transition-state theory on optB88-vdW//r2SCAN+rVV10 (no better than guessing on published processes) gives the initial uptake of dicarbonyl(methylcyclopentadienyl)(nitrosyl)molybdenum after the inhibitor (dimethylamino)trimethylsilane (100 Pa; a full layer wherever it stays) on bare TiN(100) surface versus an amorphous Al2O3 surface with 7.2 OH per nm² (P_prec = 10 Pa) (remark: r2SCAN+rVV10 missed its lab check on sticking probabilities; first steps on ideal surfaces, not a film's selectivity; one patch of a glass that a learned potential made; the slab has a lower form; this approach missed its lab check on selectivity) a log10 of the uptake rate on TiN(100) over that on Al2O3 at 150 °C of 24.1.